First-principles data

formula; symmetry; case; method; result
AgZn2AlS4; I-42m; (101) surface; DD-RSH-CAM, with the vacuum from r2SCAN; "DD-RSH-CAM ionization potential 7.12 eV; electron affinity χ calculated with DD-RSH-CAM 3.37 eV"
four-coordinate vacancy adjacent to Sn and Nb in the polar phase of HfO2 (Δμ(O) = −3 eV); -; -; HSE06; "thermal depth of the first trapped electron 3.37 eV; optical trap energy of the first electron 4.49 eV; defect correlation energy U -0.0486 eV"